When a free-standing 2D crystal of HfTiSe2Te2 (Pm, no. 6) (number of layers: 1) is calculated with rev-vdW-DF2, the ΔE_f is -0.9 eV/atom.
We ran PBEsol on TiNbO4 (Cmmm, no. 65) and found that its ΔE_f is -2.9 eV/atom.